Task: estimate the PET-OMAD-S (machine-learned potential) result for Ag₅Cu₃ [No. 107].
Answer: bulk modulus 126 GPa

Q: What does PET-OMat-S (machine-learned potential) give for YCo₂As₂ [No. 139]?
A: The bulk modulus is 115 GPa.

Task: estimate the DFT-r2SCAN result for NaAlS₂ [No. 164].
Answer: bulk modulus 66 GPa

Q: What does rVV10 give for MoReS₄ [No. 59]?
A: The bulk modulus is 51 GPa.

Q: What does PET-OMat-S (machine-learned potential) give for MnFe₂Al₄ [No. 166]?
A: The bulk modulus is 124 GPa.

Task: estimate the DFT-PBEsol result for ScTi₃Bi₂P₂ [No. 164] (P3m1 site ordering, fraction of unlike pairs = 2%).
Answer: bulk modulus 104 GPa

Task: estimate the MACE-MPA-0 (machine-learned potential) result for LuAgO2 [P63/mmc].
Answer: bulk modulus 106 GPa

Q: What does MACE-MPA-0 (machine-learned potential) give for Ti₄AlC₂O [No. 187] (lattice parameters set to Ti₄GaC₂O values)?
A: The bulk modulus is 154 GPa.

Q: What does DFT-PBEsol give for IrMn8 [I4/mmm] (on the lattice of IrNi8)?
A: The bulk modulus is 310 GPa.

Q: What does MACE-MPA-0 (machine-learned potential) give for V₇Pd₉ [No. 139]?
A: The bulk modulus is 170 GPa.

Q: What does PET-MAD-S 1.6 (machine-learned potential) give for Sc₃GaAl₃N₇ [No. 160]?
A: The bulk modulus is 225 GPa.

Q: What does PET-OMAD-S (machine-learned potential) give for Ta4IrRhAl6 [P-3m1]?
A: The bulk modulus is 175 GPa.

Q: What does DFT-PBEsol give for W₂Mn₃Au [No. 194]?
A: The bulk modulus is 295 GPa.

Task: estimate the DFT-r2SCAN result for Ti₄MnPd₃ [No. 123].
Answer: bulk modulus 172 GPa

Q: What does DFT-PBEsol give for TaIr₃O₈ [No. 148]?
A: The bulk modulus is 318 GPa.

Q: What does DFT-HSE06 give for HfOs₄Zn₂Ge [No. 123]?
A: The bulk modulus is 245 GPa.

Task: estimate the DFT (LDA) result for TiOF₂ [No. 65] (lattice parameters set to NbOF₂ values).
Answer: bulk modulus 80 GPa

Task: estimate the PET-OMAD-S (machine-learned potential) result for Cd₄MgSTe₄ [No. 160].
Answer: bulk modulus 41 GPa

Task: estimate the PET-MAD-S 1.6 (machine-learned potential) result for Mg₄Sn₂S₃Te₃ [No. 156].
Answer: bulk modulus 54 GPa

Q: What does SevenNet-l3i5 (machine-learned potential) give for TiCoGe [Pnma]?
A: The bulk modulus is 165 GPa.

Q: What does SevenNet-0+D3(BJ) (machine-learned potential) give for ZrP₂O₆Cl₂ [No. 164]?
A: The bulk modulus is 35 GPa.

Task: estimate the DFT-PBEsol result for LiAgPb₂S₃ [No. 8].
Answer: bulk modulus 31 GPa

Task: estimate the PET-OMat-S (machine-learned potential) result for Cd2Hg2SeTe3 [Ima2].
Answer: bulk modulus 35 GPa

Q: What does PET-OMat-S (machine-learned potential) give for TiRhCoGa [No. 216]?
A: The bulk modulus is 183 GPa.